r²SCAN predicts that CsCl-type RuAl(110) under a thin melt-quenched SiOCH layer (layer of 57 atoms per nm², mean of 2 samples, 101 Å² surface cell) (remark: a learned potential made the layer) has a mean Al-C bond length between added atoms and the substrate of 2.34 Å, a mean Al-O bond length between added atoms and the substrate of 1.83 Å, a mean Ru-C bond length between added atoms and the substrate of 1.94 Å, a mean Ru-H bond length between added atoms and the substrate of 1.79 Å, a mean Ru-O bond length between added atoms and the substrate of 2.26 Å and a mean Ru-Si bond length between added atoms and the substrate of 2.38 Å. r²SCAN gives Al-terminated θ-CuAl2(110) under a thin melt-quenched SiC layer (layer of 44 atoms per nm², mean of 2 samples, cut with its top layer 1.35 Å above the next (Al) layer, termination variant 1, 163 Å² surface cell) (remark: a learned potential made the layer) a mean Al-C bond length between added atoms and the substrate of 2.08 Å and a mean Al-Si bond length between added atoms and the substrate of 2.65 Å. r²SCAN gives Pmmn Cu3Al(100) with one adsorbed C atom per cell (92 Å² surface cell, with the a axis shorter than b) a mean Al-C bond length between added atoms and the substrate of 1.99 Å and a mean Cu-C bond length between added atoms and the substrate of 1.96 Å. r²SCAN predicts that Al-terminated CsCl-type NiAl(100) under a thin melt-quenched SiC layer (layer of 44 atoms per nm², mean of 2 samples, 131 Å² surface cell) (remark: a learned potential made the layer) has a mean Al-C bond length between added atoms and the substrate of 2.08 Å, a mean Al-Si bond length between added atoms and the substrate of 2.60 Å and a mean Ni-Si bond length between added atoms and the substrate of 2.56 Å. r²SCAN predicts that Al-terminated θ-CuAl2(110) under a thin melt-quenched SiOCH layer (layer of 53 atoms per nm², mean of 2 samples, cut with its top layer 1.35 Å above the next (Al) layer, termination variant 1, 163 Å² surface cell) (remark: a learned potential made the layer) has a mean Al-C bond length between added atoms and the substrate of 2.01 Å, a mean Al-H bond length between added atoms and the substrate of 1.71 Å and a mean Al-O bond length between added atoms and the substrate of 1.83 Å.